DFT results

Within transition-state theory on HSE06-D3(BJ)//r2SCAN+rVV10, butanethiol adsorbed on methylated a-SiO2 representing SiOCH, with surface densities of 2.8 nm⁻² for Si-CH3 and 1.4 nm⁻² for OH (surface cell area 1.45 nm², p = 10 Pa) (remark: not checked against measurements; one patch of a glass that a learned potential made; the slab may have a lower form) is found to have a log10 of the equilibrium fractional coverage by the intact molecule, ignoring reactions (250 °C) of -5.2.